| Formula | Space group | System | Method | Remark | Surface energy [J/m²] | observed |
|---|---|---|---|---|---|---|
| Ga2SnTe(110) surface | I-42d, No. 122 | - | r2SCAN+rVV10 | - | 0.6 | - |
| Tl2Cu2ZrTe4 | C2/m | (20-1) surface | r2SCAN+rVV10 | - | 0.3 | - |
| Co7Pd24Pb | Pm-3m | (110) surface | r²SCAN | - | 1.6 | - |
| SrPrCuSe3 | Pnma | (012) surface | r²SCAN | - | 0.6 | - |
| Y2PbO(001) surface | P4/nmm, No. 129 | - | r²SCAN | - | 0.6 | - |
| calcium copper ruthenate (CaCu3Ru4O12) | Im-3, No. 204 | (411) surface | r²SCAN | - | 1.6 | - |
| Mg8HgBe7Te16(101) surface | I-4, No. 82 | - | r²SCAN | may be polar | 0.5 | - |
| Nb4ZnSi(221) surface | P4/mcc, No. 124 | - | r²SCAN | - | 2.5 | - |
| TiW3(112) surface | Immm, No. 71 | - | r²SCAN | - | 3.1 | - |
| Cd2Ta2O7 | Fd-3m | (331) surface | r²SCAN | - | 1.4 | - |
| Sb3TeS2(0001) surface | P-3m1, No. 164 | - | r2SCAN+D4 | - | 0.1 | - |
| Au6InAl2 | I4/mmm | (110) surface | r2SCAN+rVV10 | - | 0.9 | - |
| OsIn32As7P24(10-1) surface | P2, No. 3 | - | r2SCAN+rVV10 | - | 0.8 | - |
| AgCuZnSnTe4(101) surface | I-4, No. 82 | - | r²SCAN | - | 0.3 | - |
| vysotskite (palladium monosulfide) | - | (110) surface | r²SCAN | - | 1.0 | - |
| ordered Hg0.5Zn0.5Se(100) surface | I-42d, No. 122 | - | r²SCAN | - | 0.3 | - |
| Lu16Bi15AuO48(01-12) surface | R3, No. 146 | - | r²SCAN | - | 0.7 | - |
| LaPt2Ge2(201) surface | P4/nmm, No. 129 | - | r2SCAN+rVV10 | - | 1.4 | - |
| Bi3Cu4ScW8O32(1-10) surface | P-1, No. 2 | - | r²SCAN | - | 0.6 | - |
| MgCu4In | F-43m | (100) surface, another cut | r²SCAN | - | 1.4 | - |
| TbFe2GeN(010) surface | Cmcm, No. 63 | - | r²SCAN | - | 1.6 | - |
| K2(N3)Br(100) surface | P4/mbm, No. 127 | - | r²SCAN | - | 0.2 | - |
| LaNi2SbO6(1-12) surface | P-1, No. 2 | - | r2SCAN+U+rVV10 | - | 1.2 | - |
| AgCuHgSiSe4 | I-4 | (102) surface | r²SCAN | - | 0.3 | - |
| CuZn2AlS4(101) surface | I-42m, No. 121 | - | r2SCAN+rVV10 | - | 0.8 | - |
| tetragonal elemental tantalum(310) surface | P42/mnm, No. 136 | - | GGA-PBEsol | - | 2.8 | Ta (bcc, Im-3m): mean surface energy = 2.8 J/m² |
| Mg8Sn(001) surface | Cmcm, No. 63 | - | r²SCAN | - | 0.5 | - |
| η-Zr4Pd2O(110) surface | - | - | r²SCAN | - | 1.9 | - |
| C14 TaMn2(0001) surface | - | - | r²SCAN | - | 2.8 | - |
| ZrAsSe(001) surface | P4/nmm, No. 129 | - | r²SCAN | - | 0.3 | - |
| BaSrLaBiO6(001) surface | P-1, No. 2 | - | r2SCAN+rVV10 | - | 1.1 | - |
| caesium thiocyanate (CsSCN) | Pnma, No. 62 | (010) surface | r²SCAN | - | 0.1 | - |